Simulation summary

Calculations on a La dopant on an Al site next to a native O interstitial (La(Al)–Oᵢ) in α-Al₂O₃ (charge -1, spin 1/2, about C1 symmetry, nucleus: O with 3 Al at 1.80 to 1.99 Å and 1 O at 1.87 Å, part of the defect, 1.87 Å from the atom with the most spin) with HSE (remark: this charge is never the stable one) yield a local p-channel spin population (PAW-sphere projection) of 0.387 electrons.

Calculations on a N dopant on a C site next to the C vacancy (N(C)–V(C)) in 4H-SiC (space group P6₃mc) (on the hexagonal site of C and the quasi-cubic site of C, net spin 0 μB at charge +1 and 1 μB at charge 0, in a metastable form at charge +1) with r²SCAN (remark: such barriers missed their lab check, and real ones can be far lower) yield an E_b (Marcus), electron capture, q = +1 of 0.31 eV and a non-radiative hole-capture barrier by Marcus theory, starting from charge state 0 of 0.24 eV.

Calculations on an N dangling bond (backed by two Si) with added H near the interface of Si3N4 on the polar faces of GaN (2.5 Å into the amorphous Si3N4 from interface 2, the N face, (000-1), of GaN against Si3N4) with HSE (remark: one site in one model; a lower structure may be missing; not checked against measurements) yield an energy released on binding a free H atom with the Fermi level in the middle of the GaN band gap of 3.89 eV and an E_bind(H) (isolated-atom reference, exothermic positive, E_F = E_CBM of GaN) of 2.92 eV.

Calculations on gaseous IrHF (name: fluorohydridoiridium) with binary-encounter-Bethe (BEB) theory on G0W0 levels//ωB97X-D3(BJ) (remark: not checked against measurements; a ground state's spin is unsure) yield an electron-impact TICS at 70 eV of 8.56 Å², an electron-impact TICS at 100 eV of 8.49 Å², an electron-impact TICS at 200 eV of 7.06 Å², an electron-impact TICS at 500 eV of 4.33 Å² and an electron-impact TICS at 1000 eV of 2.68 Å².

With ωB97M-V//ωB97X-D3(BJ), we obtain for the gas-phase dissociation ZrCl3(NiPr2)⁻ → ZrCl3 + NiPr2⁻ (remark: not checked against measurements) a D(0 K) of 4.28 eV.

With HSE06-D3(BJ)//r2SCAN+rVV10 with a ωB97M-V cluster correction, we obtain for the reaction SbCl3(g) → SbCl2* + Cl* (dissociative adsorption) at two bonded surface atoms (bare Ge and bare Ge) on otherwise H-terminated Ge(110) (1.36 nm² cell) (remark: not checked against measurements) a binding energy before reaction (negative if bound) of -0.65 eV and an energy of the product relative to the separated reactants of -2.22 eV.

With HSE, we obtain for Pd on Al's site in AlSb (space group F-43m) a zero-phonon line for hole capture in charge state -2 of 1.09 eV, a Franck–Condon shift for hole capture at charge -2 of 0.12 eV, an average phonon energy for hole capture in charge state -2 of 27 meV, a Huang–Rhys factor (lower bound) for hole capture in the -2 charge state of 4.6, a classical barrier for nonradiative hole capture in charge state -2 of 1.89 eV and an emission maximum assuming radiative hole capture by a center of charge -2 of 0.97 eV.

With ωB97M-V//ωB97X-D3(BJ), we obtain for gaseous SnF(hmds) (name: (bis(trimethylsilyl)amido)fluorotin) a tin 5p content of the orbital containing the added electron in the relaxed negative ion of 90 % and an rms radius of the anion orbital holding the extra electron after geometry relaxation of 2.1 Å.

With r²SCAN, we obtain for the nearest metal to an H on metal at an O vacancy holding one H (charge -1; with two electrons trapped on metals) in amorphous form of InGaZnO₄ (remark: such values missed their lab check; a learned potential made the glass; most sites may ionize in a larger cell; some sites aren't minima in HSE06; some sites include a lasting rearrangement of the glass; most sites are probably less stable than at charge +1) a magnitude of the ⁷¹Ga quadrupole coupling constant C_Q, averaged over 24 sites where the metal is Ga of 20.4 MHz, a smallest magnitude of the ⁷¹Ga quadrupole coupling constant C_Q over 24 sites where the metal is Ga of 7.9 MHz, a largest absolute ⁷¹Ga NQCC (C_Q) across 24 sites where that atom is Ga of 36.3 MHz, a SD (1σ) of absolute ⁷¹Ga C_Q values (24 Ga sites) of 7.9 MHz, a mean magnitude of the ⁷¹Ga quadrupole coupling constant C_Q over the 13 sites bonded to 3 O and 1 H of 20.9 MHz and a mean magnitude of the ⁷¹Ga quadrupole coupling constant C_Q over the 10 sites bonded to 4 O and 1 H of 19.8 MHz.

With rev-vdW-DF2//r2SCAN+rVV10, we obtain for the etch step (*O)3SiF + HF(g) + MeOH(g) → (*O)2SiF2 + *OH + CH3OH(g) (HF breaking the Si-O back bond, with MeOH as the proton's relay) on amorphous SiO₂ surface bearing 4.1 OH per square nanometer (at the Si that starts bonded to F at 1.58, O at 1.60, O at 1.61 and O at 1.63 Å, whose 1.63 Å bond breaks, 1.45 nm² cell) (remark: r2SCAN+rVV10 missed its lab check on barriers; one patch of a glass that a learned potential made; one site of one small amorphous model; the reference surface relaxed to a lower form; the surface is metastable, as it has a lower form) a reaction barrier measured from the adsorbed initial state of 0.67 eV, a relative TS energy (separated reactants = 0) of -0.65 eV, a ΔE‡_rev (adsorbed products → TS) of 1.34 eV and an overall E_a (max. rise from any state to a later one, incl. desorption) of 0.71 eV.

With PBEsol on HSE06 geometries, we obtain for an O vacancy (charge +1; spin moment 1 μB; 5.9 Å into the monoclinic HfO2 from the interface; nearest its centre are Hf at 2.1 Å, Hf at 2.2 Å and Hf at 2.2 Å) in a stack of monoclinic-phase (001) HfO₂ on top of a-SiO₂ (remark: atoms' shifts narrowly missed their lab check; one small model of the interface) a defect-induced O 1s XPS binding energy shift in the initial-state approximation, averaged over 2 atoms located 2.7 Å from the center of the defect of 0.28 eV, a defect-induced O 1s XPS binding energy shift in the initial-state approximation, averaged over 3 atoms located 2.9 Å from the center of the defect of 0.22 eV, a defect-induced initial-state O 1s CLS of a single atom at 3.0 Å from the centre of the defect of 0.19 eV, a defect-induced initial-state O 1s CLS of a single atom at 3.4 Å from the centre of the defect of 0.18 eV, a defect-induced initial-state O 1s CLS of a single atom at 3.6 Å from the centre of the defect of 0.20 eV and a defect-induced ΔE_B(Hf 4f) (initial state, one atom 3.6 Å from the defect center, lower of 2 distinct values there) of 0.15 eV.

Calculations on a Zn atom (bonded to 4 O; 2.85 Å from the defect) at interstitial H (charge +1; as a hydroxyl; nearest metals Zn at 2.3 Å, Zn at 2.3 Å, Zn at 2.6 Å, Zn at 2.9 Å and In at 3.0 Å) in indium zinc oxide (amorphous, 1 In per 1 Zn) with r²SCAN (remark: such values missed their lab check; a learned potential made the glass; the sign means little, as η is near 1) yield an electric quadrupole interaction constant C_Q(⁶⁷Zn) of 21.1 MHz and a quadrupolar asymmetry of 0.90.